MACE-MPA-0 (machine-learned potential) gives AuCuTe (Cmcm) a lowest optical phonon at the zone centre (negative if imaginary) of 20.20 cm⁻¹.